the reaction CCCHO* + O* → CCCO* + OH* on Ru(10-15) / rev-vdW-DF2 / C–H distance in the transition state, breaking bond: 1.63 Å / H–O distance in the transition state, forming bond: 1.07 Å / ν‡ (magnitude of the imaginary frequency, fixed slab): 299 cm-1 / net adsorbate charge at the transition state from Bader analysis: -1.64 e / zero-point vibrational energy correction to the forward reaction barrier: -0.14 eV